anatase polymorph of TiO$_2$ with 2 In and 1 W incorporated substitutionally at Ti sites for every 8 formula units, minimum-energy configuration among those examined, symmetry P1, at zero applied stress, ideal anatase axes ordered a ≤ b; DFT (LDA) (remark: not checked against measurements; includes local shifts around the defects); mean polar off-centring of titanium along the a axis 0.020 angstrom; average polar displacement of Ti along b 0.017 angstrom; mean polar displacement Δ_Ti along c 0.014 angstrom
LaNb$_2$O$_7$Rb$_2$ [Cmcm, orthorhombic], structure relaxed with r2SCAN, axes chosen so that a > b > c; DFT-PBEsol; areal ballistic conductance for transport normal to the (001) plane 0.200 ×10¹⁵ S/m²; areal ballistic conductance for transport normal to the (100) plane 0.00265 ×10¹⁵ S/m²; areal ballistic conductance for transport normal to the (010) plane 0.194 ×10¹⁵ S/m²; areal ballistic conductance for transport normal to the (110) plane 0.188 ×10¹⁵ S/m²; areal ballistic conductance for transport normal to the (101) plane 0.194 ×10¹⁵ S/m²; areal ballistic conductance for transport normal to the (011) plane 0.190 ×10¹⁵ S/m²
amorphous InGaZnO4 (cooled at 270 K/ps), H atom (neighbours Ga at 1.56 Å (which has 3 O); nearest O at 2.76 and 2.79 Å) at an O vacancy holding one H (charge 0; as H on metal; the missing O was bonded to 1 In, 1 Ga and 2 Zn; nearest metals Ga at 1.9 Å, Zn at 2.4 Å, Zn at 2.5 Å, In at 2.9 Å and Ga at 3.4 Å); DFT-r2SCAN (remark: a learned potential made the glass; this form is never the stable one in HSE06); local s spin magnetization inside the PAW sphere 0.001 electrons
one Pb atom on free-standing pristine graphene; r2SCAN+rVV10 (remark: this method missed its lab check); E$_b$ at the lowest-energy site, relative to the free atom (positive = bound) 0.47 eV; saddle-point energy for passing through, measured from the free-atom limit 12.58 eV; energy change on moving one Pb atom from the bulk to its most stable site 2.63 eV; formation energy of the pass-through transition state, referenced to bulk Pb 15.68 eV
reaction [Ta(O$_2$)$_2$(OH)$_2$(H$_2$O)]⁻ + H$_2$O$_2$ ⇌ [Ta(O$_2$)$_3$(H$_2$O)$_2$]⁻ + H$_2$O in aqueous solution, ligand, in any protonation state: peroxide; DLPNO-CCSD(T)/CBS//B3LYP-D4 plus ωB97M-V/SMD solvation with no outer waters (remark: not checked against measurements, and ωB97M-V/SMD's mean absolute error on binding constants is 8.1 log units); log_10 K (25 °C) 1.2
CuAu-I Ga$_{0.5}$Al$_{0.5}$As, As-site Te, alloy with an ordered atomic arrangement; DD-RSH-CAM (remark: a charge may not be stable; a further charge may be stable; this method missed its lab check); highest stable charge state 1 e; lowest thermodynamically stable charge state -1 e
amorphous In-Ga-Zn oxide (In:Ga:Zn = 1:1:4), O atom (bonded to 1 In, 1 Ga and 2 Zn; 3.28 Å from the defect) at an O vacancy (charge 0; the missing O was bonded to 1 In, 1 Ga and 1 Zn; nearest metals Ga at 1.4 Å, Zn at 1.5 Å, In at 2.8 Å, Ga at 3.3 Å and Zn at 3.5 Å); HSE06 on r2SCAN geometries (remark: such values missed their lab check; a learned potential made the glass); ¹⁷O QCC (C_Q) -3.60 MHz
amorphous In-Ga-Zn-O (In:Ga:Zn = 2:1:1), O atom (bonded to 3 In and 1 Ga at 1.85 to 2.36 Å), quenched structure 3, no defects; LAK on r2SCAN geometries (remark: such values missed their lab check; a learned potential made the glass); ¹⁷O QCC (C_Q) -2.38 MHz